Computed values

orthorhombic Zr$_{3}$AlC in Cmcm by r2SCAN meta-GGA → electronic DOS in a window of about ±0.4 eV centered on the Fermi energy 0.641 states/eV per atom
tetragonal CrZn$_{6}$ in I4/mmm, In$_\text{Zn}$ (site 1 of 2), 1 in 24 by DFT-LDA → electronic DOS in a window of about ±0.4 eV centered on the Fermi energy 0.540 states/eV per atom, spin polarisation near the Fermi level -6.80 %, total spin magnetic moment of the cell 0.395 Bohr magnetons, maximum spin magnetic moment on a single atom 0.624 Bohr magnetons
hexagonal LaAg$_{3}$In$_{2}$ in P6$_{3}$/mmc by HSE06 hybrid DFT → electronic DOS in a window of about ±0.4 eV centered on the Fermi energy 0.307 states/eV per atom
orthorhombic La$_{5}$Rh$_{2}$Ge in Fmmm, La$_\text{Rh}$ (q = 0), 32-atom cell by BEEF-vdW → electronic DOS in a window of about ±0.4 eV centered on the Fermi energy 1.054 states/eV per atom
trigonal Ti$_{6}$GeSi$_{2}$ in P31m, Mg$_\text{Ti}$ (11-fold site), 1 in 18 by DFT (PBEsol) → electronic DOS in a window of about ±0.4 eV centered on the Fermi energy 0.750 states/eV per atom
trigonal NbMoSi in P31m, Sb$_\text{Si}$ (9-fold site), 1 in 9 by r2SCAN+SOC → electronic DOS in a window of about ±0.4 eV centered on the Fermi energy 0.372 states/eV per atom
orthorhombic NbMoPt$_{2}$Al$_{4}$ in Pmm2, Nb$_\text{Mo}$ (q = 0), 32-atom cell by HSEsol (remark: doubtful: a reported test of magnetic order or of stability may not show what is said of it) → electronic DOS in a window of about ±0.4 eV centered on the Fermi energy 0.402 states/eV per atom
cubic Nb$_{3}$Ir in Pm-3n, Sb$_\text{Ir}$, 1 in 8 by DFT (PBEsol) → electronic DOS in a window of about ±0.4 eV centered on the Fermi energy 0.800 states/eV per atom
hexagonal Y$_{5}$Ge$_{3}$ in P6$_{3}$/mcm, Au$_\text{Ge}$, 1 in 12 by DFT (PBEsol) → electronic DOS in a window of about ±0.4 eV centered on the Fermi energy 0.721 states/eV per atom
hexagonal MgTa$_{3}$B$_{8}$ in P6/mmm, Va$_\text{B}$ (q = 0) (site 2 of 2), 48-atom cell by r2SCAN meta-GGA → electronic DOS in a window of about ±0.4 eV centered on the Fermi energy 0.225 states/eV per atom
monoclinic Sc$_{8}$Se$_{3}$S$_{4}$ in C2/m, N$_\text{S}$ (site 3 of 3), 1 in 8 by DFT (PBEsol) → electronic DOS in a window of about ±0.4 eV centered on the Fermi energy 0.482 states/eV per atom
hexagonal Sc$_{3}$Pd$_{2}$NiSn$_{3}$ in P-62m, Sn$_\text{Pd}$ (q = 0), 27-atom cell by DFT (PBEsol) → electronic DOS in a window of about ±0.4 eV centered on the Fermi energy 0.480 states/eV per atom
cubic VRh$_{7}$ in Fm-3m by HSE06 hybrid DFT → electronic DOS in a window of about ±0.4 eV centered on the Fermi energy 0.764 states/eV per atom
Y3Al4Ge2 in P31m, neutral Al-on-Ge antisite, 27-atom cell by HISS (remark: doubtful: the average over energy may be far from the value at the Fermi level itself, and can even change the other way) → electronic DOS in a window of about ±0.4 eV centered on the Fermi energy 0.322 states/eV per atom
Cu3SbS4 in Pmn21 by WC → electronic DOS in a window of about ±0.4 eV centered on the Fermi energy 0.288 states/eV per atom
purple plague (AuAl$_{2}$) in Fm-3m by HISS (remark: doubtful) → electronic DOS in a window of about ±0.4 eV centered on the Fermi energy 0.292 states/eV per atom
tetragonal SrZn$_{4}$Si$_{3}$ in P4/mmm by r2SCAN-L → electronic DOS in a window of about ±0.4 eV centered on the Fermi energy 0.213 states/eV per atom
rhombohedral Hf$_{2}$Mo$_{3}$Cr in R-3m, Mo$_\text{Cr}$ (q = 0), 24-atom cell by HSE06 hybrid DFT → electronic DOS in a window of about ±0.4 eV centered on the Fermi energy 0.437 states/eV per atom
orthorhombic La$_{2}$Cu$_{2}$O$_{5}$ in Pbam, Na$_\text{La}$, 1 in 8 by DFT (PBEsol) → electronic DOS in a window of about ±0.4 eV centered on the Fermi energy 0.227 states/eV per atom
orthorhombic RhCo$_{5}$Ni$_{2}$ in Pmmn, Co$_\text{Ni}$ (q = 0), 32-atom cell by HSE06 hybrid DFT (remark: doubtful: the cells may be in different spin or electronic states, so their differences needn't come from the stated change) → electronic DOS in a window of about ±0.4 eV centered on the Fermi energy 0.282 states/eV per atom, spin polarisation near the Fermi level -27.03 %, total spin magnetic moment of the cell 50.39 Bohr magnetons, maximum spin magnetic moment on a single atom 2.202 Bohr magnetons
tetragonal Hf$_{4}$PdCu in P4/mmm, Pd$_\text{Cu}$ (q = 0), 54-atom cell by r2SCAN meta-GGA → electronic DOS in a window of about ±0.4 eV centered on the Fermi energy 0.635 states/eV per atom
orthorhombic Ti$_{3}$Pt$_{2}$PdZnIn$_{2}$ in Amm2 by HSE06 hybrid DFT → electronic DOS in a window of about ±0.4 eV centered on the Fermi energy 0.506 states/eV per atom
trigonal Al$_{4}$N$_{2}$PAs in P3m1 by OFR2 → electronic DOS in a window of about ±0.4 eV centered on the Fermi energy 0.044 states/eV per atom
orthorhombic SnIn$_{2}$GeP$_{4}$ in Fmm2 by SOGGA → electronic DOS in a window of about ±0.4 eV centered on the Fermi energy 0.174 states/eV per atom